## clean Cu(111), ordered monolayer of the phosphonic acid C12H24F3O3P (R-PO(OH)2 → RPO3H* + ½ H2, R = 12,12,12-trifluorododecyl), molecular coverage 3.04 nm⁻², 1 per periodic cell
rev-vdW-DF2 results
remark: not checked against measurements
energy change per molecule on reaction of the gas with the uncoated surface (negative if energy is released): -2.20 eV
reaction energy per unit area relative to the uncoated surface and gas-phase molecules (negative = favorable): -6.7 eV/nm²
surface work function prior to functionalisation: 5.09 eV

## clean Ru(0001), ordered monolayer of the phosphonic acid C6H7O3P (R-PO(OH)2 → RPO3* + H2, R = phenyl), molecular coverage 4.54 nm⁻², 2 per periodic cell
optB88-vdW on rev-vdW-DF2 geometries results
remark: not checked against measurements
energy change per molecule on reaction of the gas with the uncoated surface (negative if energy is released): -2.48 eV

## bare Ag(111), ordered monolayer of the thiol C11H24S (R-SH → RS* + ½ H2, R = undecyl), 5.56 molecules per nm², 2 per cell
r²SCAN+rVV10 on rev-vdW-DF2 geometries results
remark: not checked against measurements; without the metal adatoms that real thiolates bind
energy change per molecule on reaction of the gas with the uncoated surface (negative if energy is released): -1.68 eV

## bare monoclinic HfO2(-111), ordered monolayer of the phosphonic acid C11H25O3P (R-PO(OH)2 → RPO3H* + H*, R = undecyl, H* on a surface anion), 4.58 molecules per nm², 2 per cell
rev-vdW-DF2 results
remark: not checked against measurements; a proton has passed between the heads, so the equation gives their average form
energy change per molecule on reaction of the gas with the uncoated surface (negative if energy is released): -3.43 eV
reaction energy per unit area relative to the uncoated surface and gas-phase molecules (negative = favorable): -15.7 eV/nm²

## uncoated TiN(100) substrate, ordered monolayer of the thiol C18H38S (R-SH → RS* + ½ H2, R = octadecyl), molecular coverage 4.48 nm⁻², 2 per periodic cell
r²SCAN+rVV10 on rev-vdW-DF2 geometries results
remark: not checked against measurements
energy change per molecule on reaction of the gas with the uncoated surface (negative if energy is released): -2.86 eV
surface work function prior to functionalisation: 2.78 eV

## bare α-Al2O3(0001), ordered monolayer of the thiol C12H23F3S (R-SH → RS* + H*, R = 12,12,12-trifluorododecyl, H* on a surface anion), 3.41 molecules per nm², 2 per cell
BEEF-vdW on rev-vdW-DF2 geometries results
remark: not checked against measurements
energy change per molecule on reaction of the gas with the uncoated surface (negative if energy is released): -2.10 eV

## bare wurtzite ZnO(10-10), ordered monolayer of the phosphonic acid C18H39O3P (R-PO(OH)2 → RPO3H* + H*, R = octadecyl, H* on a surface anion), 2.39 molecules per nm², 2 per cell
BEEF-vdW on rev-vdW-DF2 geometries results
remark: not checked against measurements; protons moved, so the layer isn't quite the equation's product
energy change per molecule on reaction of the gas with the uncoated surface (negative if energy is released): -4.15 eV

## clean Mo(110), ordered monolayer of the carboxylic acid C5H10O2 (R-COOH → RCOO* + ½ H2, R = butyl), molecular coverage 4.09 nm⁻², 2 per periodic cell
BEEF-vdW on rev-vdW-DF2 geometries results
remark: not checked against measurements; a carboxylate has bent over, and binds through its carbon too
energy change per molecule on reaction of the gas with the uncoated surface (negative if energy is released): -1.93 eV

## β-Si<sub>3</sub>N<sub>4</sub>(0001) surface bearing 6.0 OH and 6.0 NH per square nanometer, ordered monolayer of the aminosilane C15H35NSi (O-H* + R-SiMe2(NMe2) → O-SiMe2R* + HNMe2, R = undecyl), molecular coverage 2 nm⁻², 1 per periodic cell
r²SCAN+rVV10 on rev-vdW-DF2 geometries results
remark: not checked against measurements
energy change per molecule on reaction of the gas with the uncoated surface (negative if energy is released): -1.56 eV

## clean Co(0001), ordered monolayer of the phosphonic acid C2H7O3P (R-PO(OH)2 → RPO3H* + ½ H2, R = ethyl), molecular coverage 4.76 nm⁻², 1 per periodic cell
r²SCAN+rVV10 on rev-vdW-DF2 geometries results
remark: not checked against measurements
energy change per molecule on reaction of the gas with the uncoated surface (negative if energy is released): -1.98 eV
surface work function prior to functionalisation: 5.11 eV

## clean Au(111), ordered monolayer of the carboxylic acid C13H26O2 (R-COOH → RCOO* + ½ H2, R = dodecyl), molecular coverage 3.92 nm⁻², 2 per periodic cell
optB88-vdW on rev-vdW-DF2 geometries results
remark: not checked against measurements; without the herringbone reconstruction
energy change per molecule on reaction of the gas with the uncoated surface (negative if energy is released): -1.11 eV

## pristine m-WO<sub>3</sub>(001), ordered monolayer of the phosphonic acid C10H6F17O3P (R-PO(OH)2 → RPO3H* + H*, R = 1H,1H,2H,2H-perfluorodecyl, H* on a surface anion), molecular coverage 1.84 nm⁻², 1 per periodic cell
rev-vdW-DF2 results
remark: not checked against measurements; protons moved, so the layer isn't quite the equation's product
energy change per molecule on reaction of the gas with the uncoated surface (negative if energy is released): -2.66 eV
reaction energy per unit area relative to the uncoated surface and gas-phase molecules (negative = favorable): -4.9 eV/nm²

## 4H-SiC(0001), with one OH on each top Si atom, ordered monolayer of the aminosilane C22H49NSi (O-H* + R-SiMe2(NMe2) → O-SiMe2R* + HNMe2, R = octadecyl), molecular coverage 3.05 nm⁻², 1 per periodic cell
optB88-vdW on rev-vdW-DF2 geometries results
remark: not checked against measurements; on the hexagonally stacked one of this polytype's two terraces
energy change per molecule on reaction of the gas with the uncoated surface (negative if energy is released): -2.07 eV

## bare Cu2O(111), ordered monolayer of the phosphonic acid C11H23O3P (R-PO(OH)2 → RPO3H* + H*, R = undec-10-enyl, H* on a surface anion), 3.23 molecules per nm², 1 per cell
optB88-vdW on rev-vdW-DF2 geometries results
remark: not checked against measurements; a non-stoichiometric surface may be more stable; includes a rearrangement of the surface
energy change per molecule on reaction of the gas with the uncoated surface (negative if energy is released): -3.43 eV

## silanol-terminated (101) alpha-cristobalite SiO<sub>2</sub> with 4.9 Q³ Si-OH sites per nm², ordered monolayer of the silanetriol C6H8O3Si (O-H* + R-Si(OH)3 → O-Si(OH)2R* + H2O, R = phenyl), molecular coverage 4.9 nm⁻², 2 per periodic cell
r²SCAN+rVV10 on rev-vdW-DF2 geometries results
remark: not checked against measurements; the silanes aren't cross-linked; includes a rearrangement of the surface
energy change per molecule on reaction of the gas with the uncoated surface (negative if energy is released): -0.95 eV

## clean W(110), ordered monolayer of the alkyne C20H38 (R-C≡CH → RCC* + ½ H2, R = octadecyl), molecular coverage 4.72 nm⁻², 1 per periodic cell
BEEF-vdW on rev-vdW-DF2 geometries results
remark: not checked against measurements
energy change per molecule on reaction of the gas with the uncoated surface (negative if energy is released): -4.48 eV
surface work function prior to functionalisation: 5.07 eV

## H/Si(111) (1 ML, on-top sites), ordered monolayer of the alkyne C20H38 (Si-H* + R-C≡CH → Si-CH=CHR*, R = octadecyl), molecular coverage 5.21 nm⁻², 2 per periodic cell
r²SCAN+rVV10 on rev-vdW-DF2 geometries results
remark: not checked against measurements
energy change per molecule on reaction of the gas with the uncoated surface (negative if energy is released): -2.95 eV

## pristine m-ZrO<sub>2</sub>(-111), ordered monolayer of the thiol C2H6S (R-SH → RS* + H*, R = ethyl, H* on a surface anion), molecular coverage 4.51 nm⁻², 2 per periodic cell
r²SCAN+rVV10 on rev-vdW-DF2 geometries results
remark: not checked against measurements; protons moved, so the layer isn't quite the equation's product
energy change per molecule on reaction of the gas with the uncoated surface (negative if energy is released): -1.35 eV

## bare Ir(111), ordered monolayer of the thiol C12H26S (R-SH → RS* + ½ H2, R = dodecyl), 3.93 molecules per nm², 1 per cell
r²SCAN+rVV10 on rev-vdW-DF2 geometries results
remark: not checked against measurements; a thicker slab probably binds a little more strongly
energy change per molecule on reaction of the gas with the uncoated surface (negative if energy is released): -2.89 eV

## clean Ta(110), ordered monolayer of the phosphonic acid C8H19O3P (R-PO(OH)2 → RPO3H* + ½ H2, R = octyl), molecular coverage 5.21 nm⁻², 2 per periodic cell
optB88-vdW on rev-vdW-DF2 geometries results
remark: not checked against measurements
energy change per molecule on reaction of the gas with the uncoated surface (negative if energy is released): -3.86 eV

## Ge(100)-(2×1):H with one H per dimer Ge, ordered monolayer of the alkene C10H20 (Ge-H* + R-CH=CH2 → Ge-CH2CH2R*, R = octyl), molecular coverage 3.13 nm⁻², 1 per periodic cell
BEEF-vdW on rev-vdW-DF2 geometries results
remark: not checked against measurements
energy change per molecule on reaction of the gas with the uncoated surface (negative if energy is released): -1.62 eV

## bare rutile TiO2(110), ordered monolayer of the thiol C4H10S (R-SH → RS* + H*, R = butyl, H* on a surface anion), molecular coverage 5.23 nm⁻², 2 per periodic cell
r²SCAN+rVV10 on rev-vdW-DF2 geometries results
remark: not checked against measurements; sensitive to the slab's thickness; not every molecule is bonded to the surface; protons moved, so the layer isn't quite the equation's product
energy change per molecule on reaction of the gas with the uncoated surface (negative if energy is released): -0.92 eV